DFT results

| Formula | Space group | Case | measured | Theory | Result |
|---|---|---|---|---|---|
| ZnTe (zinc telluride) | P6₄22, hexagonal | (11-20)-plane biaxial strain: -2.4% | unstrained ZnTe (cubic, F-43m): band gap 2.2 eV (298 K) | DD-r2SCANH | theoretical smallest direct gap 1.333 eV |
| Pt₃Pd intermetallic | Pm-3m, cubic | in the unit cell of Pt₃Ag | - | r2SCAN+SOC | density of states within about 0.2 eV of the Fermi level 1.554 states/eV per atom |
| LaGaSe2 | P21 | - | - | optB88-vdW | volume 26 Å³/atom |
| MgCaO₂ (magnesium calcium oxide) | R-3m, rhombohedral | (0001)-plane biaxial strain: -1.6% | - | EV93 | theoretical smallest direct gap 5.153 eV |